Simulation summary

Zn2GaAl (#123) was studied in r2SCAN meta-GGA, where its wavelength of the reflectance dip equals 720 nm and its R_min at the reflectivity dip equals 79 %.
Within r2SCAN meta-GGA, MnCo2CuN (P4/mmm) is found to have a wavelength of the reflectance dip of 500 nm and a R_min at the reflectivity dip of 44 %.